Calculated properties

Formula  Symmetry  System  Functional  Distance from the W atom to its nearest neighbour, O (charge +4) [Å]  Displacement of the W atom from the lattice site (charge +4) [Å]  Distance from the W atom to its nearest neighbour, O (charge +3) [Å]  Displacement of the W atom from the lattice site (charge +3) [Å]  Distance from the W atom to its nearest neighbour, O (charge +2) [Å]  Displacement of the W atom from the lattice site (charge +2) [Å]
orthorhombic SrBi$_2$Ta$_2$O$_9$  Cmc2$_1$  W$_\text{Sr}$ center  HSE06  1.72  0.72  1.73  0.67  2.00  0.96